Crystal  Symmetry  Theory  Result
K2YPuO6  Fm-3m  r2SCAN+U  n(Pu 5f) per atom summed over filled states 4.7; occupied Pu 5f band center relative to the valence band maximum -1.74 eV; n(O 2p) per atom summed over filled states 4.7; occupied O 2p band center relative to the valence band maximum -1.69 eV
CaLa2Mg9  R-3m  r²SCAN  n(La 5d) per atom summed over filled states 2.9; lanthanum 5d band centre (filled states only, Fermi level at zero) -1.10 eV; n(La 4f) per atom summed over filled states 0.1; lanthanum 4f band centre (filled states only, Fermi level at zero) -0.63 eV
Ce2Tc2Si2C  C2/m  r²SCAN  n(Si 3p) per atom summed over filled states 2.8; silicon 3p band centre (filled states only, Fermi level at zero) -2.84 eV; n(C 2p) per atom summed over filled states 3.0; carbon 2p band centre (filled states only, Fermi level at zero) -3.71 eV
KFe2PdI8  P-1  r2SCAN+U+rVV10  n(I 5p) per atom summed over filled states 5.4; occupied I 5p band center relative to the valence band maximum -1.96 eV
C18H17IO3  P21  r2SCAN+rVV10  n(I 5p) per atom summed over filled states 5.0; occupied I 5p band center relative to the valence band maximum -2.53 eV
Ti5Ir6Ga  Immm  r²SCAN  n(Ti 3d) per atom summed over filled states 2.8; titanium 3d band centre (filled states only, Fermi level at zero) -2.71 eV; n(Ir 5d) per atom summed over filled states 8.0; iridium 5d band centre (filled states only, Fermi level at zero) -3.41 eV; n(Ga 4s) per atom summed over filled states 1.2; gallium 4s band centre (filled states only, Fermi level at zero) -7.90 eV
SrScIn2  Pmma  r²SCAN  n(Sc 3d) per atom summed over filled states 1.8; scandium 3d band centre (filled states only, Fermi level at zero) -1.58 eV; n(In 5s) per atom summed over filled states 1.4; indium 5s band centre (filled states only, Fermi level at zero) -5.56 eV; n(In 5p) per atom summed over filled states 2.6; indium 5p band centre (filled states only, Fermi level at zero) -2.06 eV
ScMo2  Fd-3m  r²SCAN  n(Sc 3d) per atom summed over filled states 1.7; scandium 3d band centre (filled states only, Fermi level at zero) -1.21 eV; n(Mo 4d) per atom summed over filled states 5.3; molybdenum 4d band centre (filled states only, Fermi level at zero) -2.00 eV